Computed values

Formula, Case, Functional, Remark, Ground-state partial charge on Se from Bader analysis [e], "QTAIM charge of Se in the presence of the core hole, including the hole's charge [e]", Extra electrons in the adsorbate's Bader volumes with the core hole relative to the ground state (overestimate of charge transfer)
clean W(110), "Se atom (bonded to 4 W of the surface) of reacted H2Se (split into Se (on W) and 2 × H (on W)), coverage 0.88 per nm²", r2SCAN on r2SCAN+rVV10 geometries, other products may be lower, -0.73, -0.55, 0.82